formula	space group	system	method	surface energy per unit area [J m⁻²]
BaMgO2	Pnma	(001) surface, 12.0 Å film	DFT-PBEsol	0.85